Calculated properties

(101)-oriented alpha-cristobalite SiO$_2$ with 4.9 Q3 Si-OH surface sites per nm², band of the Si-O stretch of OH bonded to Si (mixed with the motion of the slab's own bonds; 4 modes per cell) at the reacting site after the step O-H* + SiMe3Cl → O-SiMe2Cl* + CH4, lateral cell size 1.6 nm²; r2SCAN+rVV10 (remark: not checked against measurements; the product may have lower forms); infrared intensity (per cell, field normal to the surface) 91 km/mol